formula; space group; theory; electron effective mass [mₑ]
Ba1 Hf2 O6 Sr1; Cmmm, orthorhombic; DFT-PBEsol; 0.47
Pb1 Se1 Te1 Zn1; P3m1, trigonal; RPBE; 0.15